Computed values

In6SnBi (P4/mmm) was studied in DFT (r2SCAN), where its width of the energy range where the principal components of Re ε differ in sign equals 0.00 eV and its ⟨ε$_{2}$^inter⟩ (800–2500 nm) equals 66.
Within DFT (r2SCAN), hexagonal LuCd$_{2}$ (P6/mmm, no. 191) is found to have a width of the energy range where the principal components of Re ε differ in sign of 0.00 eV and a ⟨ε$_{2}$^inter⟩ (800–2500 nm) of 17.
Within DFT (r2SCAN), Sc5ZrAg4 (P4/mmm) is found to have a width of the energy range where the principal components of Re ε differ in sign of 0.00 eV and a ⟨ε$_{2}$^inter⟩ (800–2500 nm) of 30.
Y3Ru2Hg (P4/mmm) was studied in DFT (r2SCAN), where its width of the energy range where the principal components of Re ε differ in sign equals 0.00 eV and its ⟨ε$_{2}$^inter⟩ (800–2500 nm) equals 23.
Within DFT (r2SCAN), orthorhombic Y$_{5}$RuPd$_{2}$ (Pbam, no. 55) is found to have a width of the energy range where the principal components of Re ε differ in sign of 0.00 eV and a ⟨ε$_{2}$^inter⟩ (800–2500 nm) of 37.
Within DFT (r2SCAN), tetragonal BaNi$_{2}$As$_{4}$ (I4/mmm, no. 139) is found to have a width of the energy range where the principal components of Re ε differ in sign of 0.00 eV and a ⟨ε$_{2}$^inter⟩ (800–2500 nm) of 21.
Within DFT (r2SCAN), LaAg2In2 (I4/mmm) is found to have a width of the energy range where the principal components of Re ε differ in sign of 0.00 eV and a ⟨ε$_{2}$^inter⟩ (800–2500 nm) of 24.
La2Zn7In (P-4m2) was studied in DFT (r2SCAN), where its width of the energy range where the principal components of Re ε differ in sign equals 0.00 eV and its ⟨ε$_{2}$^inter⟩ (800–2500 nm) equals 32.
Within DFT (r2SCAN), orthorhombic CaMgNi (Pnma, no. 62) is found to have a width of the energy range where the principal components of Re ε differ in sign of 0.00 eV and a ⟨ε$_{2}$^inter⟩ (800–2500 nm) of 38.
tetragonal CoAgZn$_{2}$ (P4/mmm, no. 123) was studied in DFT (r2SCAN), where its width of the energy range where the principal components of Re ε differ in sign equals 0.00 eV and its ⟨ε$_{2}$^inter⟩ (800–2500 nm) equals 25.
Within DFT (r2SCAN), orthorhombic Sc$_{2}$TiPd$_{3}$ (Cmmm, no. 65) is found to have a width of the energy range where the principal components of Re ε differ in sign of 0.00 eV and a ⟨ε$_{2}$^inter⟩ (800–2500 nm) of 28.
orthorhombic Sr$_{2}$NiIrGe$_{2}$ (Ibam, no. 72) was studied in r2SCAN+rVV10, where its width of the energy range where the principal components of Re ε differ in sign equals 0.00 eV and its ⟨ε$_{2}$^inter⟩ (800–2500 nm) equals 23.